First-principles data

Formula  Space group  Case  Theory  Remark  Result
cubic niobium  Im3̄m  Cl interstitial migration  DFT (r2SCAN)  not checked against measurements  migration barrier for 3D diffusion without ZPE correction 1.05 eV; activation barrier for 3D migration including zero-point vibrational energy 1.03 eV
W(NtBu)2(NMe2)2 adsorbed on fluorinated bixbyite Y2O3(111), with 3.1 bridging F per nm²  -  non-dissociative adsorption, θ = 0.52 nm⁻²  HSE06-D3//r2SCAN+rVV10  not checked against measurements  E_ads (negative for stable adsorption) -2.40 eV